{"formula": "GaP", "case": "Hf-on-Ga substitution, N_defect = 1e20 cm^-3, charge state +1, free-carrier scattering omitted", "xc": "HSE06 (partly with r2SCAN force constants) + T-matrix and Boltzmann transport", "remark": "the same calculation in r2SCAN missed its lab check on dopants that give free carriers; the defect's scattering is probably a little low; from a small supercell, whose images affect the defect strongly", "κph at 300 K for a 20 nm phonon-boundary scattering length [W/(m K)]": 5.90, "κph at 300 K for a 100 nm phonon-boundary scattering length [W/(m K)]": 11.3, "κph at 300 K for a 1000 nm phonon-boundary scattering length [W/(m K)]": 18.7}
{"formula": "*NbF2 → *NbF + *F on NbSi2(10-12) (Si-terminated)", "xc": "r2SCAN+rVV10//rev-vdW-DF2", "remark": "the same calculation in rev-vdW-DF2 missed its lab check; the surface itself rearranges; the saddle has no imaginary mode on a rigid slab", "activation energy (Ea) relative to the adsorbed reactant state [eV]": 0.69}